Task: estimate the HSE06 hybrid DFT result for Si on Hf's site in HfO2 [Pca21] (charge -1, spin 1/2, about C1 symmetry, nucleus: O with 3 Hf at 2.07 to 2.19 Å, 2.55 Å from the atom with the most spin) (remark: the electron may be partly the host's own).
Answer: isotropic hyperfine parameter a for ¹⁷O -25.7 MHz, anisotropic part b of the ¹⁷O hyperfine interaction (A∥ = a_iso + 2b) -3.67 MHz, e²qQ/h for ¹⁷O 1.49 MHz, quadrupole asymmetry parameter 0.87, atomic spin population (Voronoi partitioning) 0.035 electrons and PAW-sphere s spin population of the atom 0.003 electrons

Q: What does DD-PBE0 on HSE06 geometries give for Ag on Zn's site in wurtzite ZnO [P63mc] (charge +1, spin 1, about Cs symmetry, nucleus: O with 3 Zn at 2.02 Å and 1 Ag at 2.13 Å, 2.13 Å from the atom with the most spin, mean of 2 alike)?
A: The isotropic hyperfine parameter a for ¹⁷O is -24.8 MHz, the anisotropic part b of the ¹⁷O hyperfine interaction (A∥ = a_iso + 2b) is -31.1 MHz, the e²qQ/h for ¹⁷O is -7.18 MHz and the atomic spin population (Voronoi partitioning) is 0.396 electrons.

Q: What does r2SCAN on HSE06 geometries give for As_Si in α-quartz silicon(IV) oxide (charge 0, spin 1/2, about C2 symmetry, nucleus: O with 2 Si at 1.61 to 1.62 Å, 4.17 Å from the atom with the most spin, mean of 2 alike) (remark: this charge is never the stable one; in a test radical the isotropic part was over 25% off the all-electron value)?
A: The isotropic hyperfine parameter a for ¹⁷O is -4.55 MHz and the anisotropic part b of the ¹⁷O hyperfine interaction (A∥ = a_iso + 2b) is -3.05 MHz.

Task: estimate the r2SCAN on HSE06 geometries result for the V_O–C_O center in α-aluminum(III) oxide (charge -1, spin 1/2, about C1 symmetry, nucleus: O with 4 Al at 1.86 to 1.97 Å, 1.86 Å from the atom with the most spin) (remark: in a test radical the isotropic part was over 25% off the all-electron value).
Answer: isotropic hyperfine parameter a for ¹⁷O -22.1 MHz and anisotropic part b of the ¹⁷O hyperfine interaction (A∥ = a_iso + 2b) -3.84 MHz

Q: What does r2SCAN on HSE06 geometries give for the V_Si–O_N center in sinoite (disilicon dinitride oxide) (charge 0, spin 1/2, about C1 symmetry, nucleus: O with 2 Si at 1.63 Å, part of the defect, 3.92 Å from the atom with the most spin) (remark: in a test radical the isotropic part was over 25% off the all-electron value)?
A: The isotropic hyperfine parameter a for ¹⁷O is -0.14 MHz and the anisotropic part b of the ¹⁷O hyperfine interaction (A∥ = a_iso + 2b) is -0.14 MHz.

Task: estimate the PBEsol on HSE06 geometries result for C_O in hafnium zirconate [Pc, #7] (polar orthorhombic phase, Hf and Zr in alternate (001) planes, charge +1, spin 1/2, on the O site with 2 Hf and 2 Zr at a mean 2.19 Å, about C1 symmetry, nucleus: O with 2 Hf at 2.13 to 2.23 Å and 2 Zr at 2.15 to 2.24 Å, 2.79 Å from the atom with the most spin) (remark: this charge is never the stable one).
Answer: isotropic hyperfine parameter a for ¹⁷O -6.92 MHz, anisotropic part b of the ¹⁷O hyperfine interaction (A∥ = a_iso + 2b) -3.01 MHz, e²qQ/h for ¹⁷O -1.10 MHz and atomic spin population (Voronoi partitioning) 0.021 electrons

Task: estimate the PBEsol on HSE06 geometries result for W on In's site next to a vacancy of Ga in InGaZnO4 [P2/m] (Ga and Zn ordered in rows, charge +1, spin 1/2, on the In site with 6 O at a mean 2.19 Å, about C1 symmetry, nucleus: O with 2 Zn at 1.96 to 1.97 Å and 1 Ga at 2.15 Å, with the most spin) (remark: not fully relaxed).
Answer: isotropic hyperfine parameter a for ¹⁷O -19.9 MHz, anisotropic part b of the ¹⁷O hyperfine interaction (A∥ = a_iso + 2b) -79.5 MHz, e²qQ/h for ¹⁷O -7.28 MHz and atomic spin population (Voronoi partitioning) 0.555 electrons

Q: What does HSE06 hybrid DFT give for Cu on Ti's site in rutile TiO2 [P42/mnm] (charge -1, spin 1, about D2h symmetry, nucleus: O with 2 Ti at 1.91 to 1.92 Å and 1 Cu at 1.99 Å, 1.99 Å from the atom with the most spin, mean of 2 alike)?
A: The isotropic hyperfine parameter a for ¹⁷O is -32.8 MHz, the anisotropic part b of the ¹⁷O hyperfine interaction (A∥ = a_iso + 2b) is -9.01 MHz, the e²qQ/h for ¹⁷O is -3.92 MHz, the quadrupole asymmetry parameter is 0.46, the atomic spin population (Voronoi partitioning) is 0.107 electrons and the PAW-sphere s spin population of the atom is 0.008 electrons.

Q: What does PBEsol on HSE06 geometries give for Ti_Zr in m-zirconium(IV) oxide (charge -2, spin 1, about C1 symmetry, nucleus: O with 3 Zr at 2.11 to 2.19 Å and 1 Ti at 2.31 Å, 2.31 Å from the atom with the most spin)?
A: The isotropic hyperfine parameter a for ¹⁷O is 1.89 MHz, the anisotropic part b of the ¹⁷O hyperfine interaction (A∥ = a_iso + 2b) is 0.61 MHz, the e²qQ/h for ¹⁷O is -0.99 MHz and the atomic spin population (Voronoi partitioning) is 0.027 electrons.

Task: estimate the HSE06 hybrid DFT result for O_i in c-diindium trioxide (charge -1, spin 1/2, about C1 symmetry, nucleus: O with 4 In at 2.15 to 2.43 Å and 1 O at 2.23 Å, part of the defect and with the most spin) (remark: this charge is never the stable one).
Answer: isotropic hyperfine parameter a for ¹⁷O -40.7 MHz, anisotropic part b of the ¹⁷O hyperfine interaction (A∥ = a_iso + 2b) -104 MHz, e²qQ/h for ¹⁷O -12.3 MHz, quadrupole asymmetry parameter 0.17, atomic spin population (Voronoi partitioning) 0.664 electrons and PAW-sphere s spin population of the atom 0.010 electrons

Task: estimate the PBEsol on HSE06 geometries result for a vacancy of Mg in MgO [Fm-3m] (charge 0, spin 1, about D4h symmetry, nucleus: O with 6 Mg at 2.08 to 2.15 Å, 2.94 Å from the atom with the most spin, mean of 8 alike) (remark: HSE06, which gave the structure, may spread the hole too far).
Answer: isotropic hyperfine parameter a for ¹⁷O -0.56 MHz, anisotropic part b of the ¹⁷O hyperfine interaction (A∥ = a_iso + 2b) -2.88 MHz, e²qQ/h for ¹⁷O -0.66 MHz and atomic spin population (Voronoi partitioning) 0.036 electrons